Crystal, Space group, System, Method, Formation enthalpy [eV]
Cd₃ZnS₂Se₂, "P1, triclinic", "neutral Zn vacancy defect (Vac_{Zn}), 32-atom cell, from the pure elements", GGA-PBE, 3.51